Formula	Case	Method	Remark	Result
SiO₂(101) (α-cristobalite, 4.9 single silanols/nm²)	band of the wag of CH2 bonded to two C (mixed with the twist of CH2 bonded to two C; C-C stretch of CH2 bonded to two C; the lower in wavenumber of 2 such; one mode per cell) at the reacting site after the step Ru(chd)(CO)3 → Ru(chd)(CO)2* + CO (chd = 1,3-cyclohexadiene), 1.6 nm² surface cell	r2SCAN+rVV10	not checked against measurements; the product may have lower forms	surface-normal component of the infrared intensity per cell 2.1 km/mol
β-Si3N4(0001) with 6.0 NH2 and 6.0 NH per nm²	band of the antisymmetric Si-N stretch of N bonded to Hf and two Si (one mode per cell) at the reacting site after the step N-HfCl(NH2)2* + NH3 → N-Hf(NH2)3* + HCl (earlier: HfCl4 binds at N-H and loses Cl as HCl, then NH3 replaces the grafted group's Cl with NH2, releasing HCl (twice)), 1.5 nm² cell	PBEsol	not checked against measurements; the product may have lower forms	surface-normal component of the infrared intensity per cell 50 km/mol
Si₀.₅Ge₀.₅(100) surface with OH on the dimer Si and H on the dimer Ge, in a zigzag pattern along each row	band of the bend of OH bonded to Si (mixed with the Si-O stretch of OH bonded to Si; motion of the slab's own bonds; one mode per cell) at the reacting site after the step O-H* + Hf(NMe2)4 → O-Hf(NMe2)3* + HNMe2, 1.2 nm² surface cell	PBEsol	not checked against measurements; one random arrangement of the alloy; the product may have lower forms; rough, from few k-points	IR intensity per cell summed over both in-plane directions 12 km/mol
O/Ru(0001) at θ = 1/4 ML, hcp hollow sites, (2×2)	band of the in-plane vibration of H bonded to three Ru (the higher in wavenumber of 2 such; one mode per cell) at the reacting site after the step Pt(MeCp)Me3 → C9H15Pt* + H* (Pt(MeCp)Me3 dissociates at a C-H bond of the ring's methyl), 1.0 nm² surface cell	r2SCAN+rVV10	not checked against measurements; the product may have lower forms	surface-normal component of the infrared intensity per cell 0.0 km/mol
Si(100)-(2×1):H with one H bonded to each Si of every dimer	band of the bend of CH bonded to two C and Ru (mixed with the C-C stretch of CH bonded to two C and Ru; wag of CH2 bonded to two C; the highest in wavenumber of 5 such; one mode per cell) at the reacting site after the step Si-H* + Ru(EtCp)(dmpd) → Si-Ru(EtCp)* + Hdmpd (dmpd = 2,4-dimethylpentadienyl), 1.2 nm² surface cell	PBEsol	not checked against measurements; the product may have lower forms	surface-normal component of the infrared intensity per cell 6.4 km/mol
hydroxylated α-Al₂O₃(0001) surface with 15.3 bridging OH groups per nm²	band of the antisymmetric Ru-C stretch of C bonded to O and Ru (mixed with the skeletal bend at C bonded to three C and Ru; the higher in wavenumber of 2 such; one mode per cell) at the reacting site after the step Ru(dmbd)(CO)3 → Ru(dmbd)(CO)2* + CO (dmbd = 2,3-dimethylbutadiene), 1.4 nm² surface cell	r2SCAN+rVV10	not checked against measurements; the product may have lower forms	surface-normal component of the infrared intensity per cell 0.1 km/mol
clean Mo(110)	band of the symmetric C-H stretch of CH3 bonded to C (2 modes per cell) at the reacting site after the step SiH3(NiPr2) → SiH3* + NiPr2*, 1.1 nm² surface cell	r2SCAN+rVV10	not checked against measurements; the product may have lower forms	surface-normal component of the infrared intensity per cell 10 km/mol
AlN(10-10) slab with a single H adsorbed on every top-layer N and a single NH₂ on every top-layer Al	band of the Al-N stretch of NH2 bonded to Al and Hf (mixed with the antisymmetric Al-N stretch of NH bonded to three Al; one mode per cell) at the reacting site after the step N-H* + HfCl4 → N-HfCl3* + HCl, 0.9 nm² surface cell	PBEsol	not checked against measurements; the product may have lower forms; rough, from few k-points	IR intensity per cell summed over both in-plane directions 64 km/mol
a-InGaZnO₄ (6.9 OH/nm²)	band of the O-H stretch of OH bonded to Ga and In (one mode per cell) at the reacting site after the step O-H* + AlMe3 → O-AlMe2* + CH4, 1.2 nm² surface cell	PBEsol	not checked against measurements; one small patch, and a learned potential made the glass; the product may have lower forms	surface-normal component of the infrared intensity per cell 25 km/mol
clean (-111) facet of m-HfO₂	band of the rock of CH3 bonded to Si (mixed with the antisymmetric Si-C stretch of CH3 bonded to Si; the 2nd highest in wavenumber of 3 such; 2 modes per cell) at the reacting site after the step SiMe3Cl → SiMe3* + Cl*, 1.3 nm² surface cell	rev-vdW-DF2	not checked against measurements; the product may have lower forms	surface-normal component of the infrared intensity per cell 0.5 km/mol
GaN(10-10) slab with a single H adsorbed on every top-layer N and a single NH₂ on every top-layer Ga	band of the N-H stretch of weakly hydrogen-bonded NH bonded to three Ga (one mode per cell) at the reacting site before the step N-H* + SiMe3(NMe2) → N-SiMe3* + HNMe2, 1.0 nm² surface cell	r2SCAN+rVV10	not checked against measurements	surface-normal component of the infrared intensity per cell 9.6 km/mol
bare Al(111)	band of the skeletal bend at C bonded to Al and O (mixed with the skeletal bend at Al bonded to 9 Al and C; one mode per cell) at the reacting site after the step Ru(dmbd)(CO)3 → Ru(dmbd)(CO)2* + CO* (dmbd = 2,3-dimethylbutadiene), 1.1 nm² cell	r2SCAN+rVV10	not checked against measurements; the product may have lower forms	surface-normal component of the infrared intensity per cell 0.1 km/mol
bare Ir(111)	band of the Ir-H stretch of IrH bonded to 9 Ir (2 modes per cell) at the reacting site after the step H2 → H* + H* (H2 dissociates at a bond to H), 1.0 nm² cell	rev-vdW-DF2	not checked against measurements; the product may have lower forms	surface-normal component of the infrared intensity per cell 0.1 km/mol
germanium (001) (clean, 2x1 reconstruction)	band of the antisymmetric deformation of SiH3 bonded to Si (2 modes per cell) at the reacting site after the step Si2H6(g) → Si2H5* + H* (at neighbouring atoms of two dimers in one row (bare Ge and bare Ge)), 2.6 nm² surface cell	r2SCAN+rVV10	not checked against measurements; the product may have lower forms	surface-normal component of the infrared intensity per cell 56 km/mol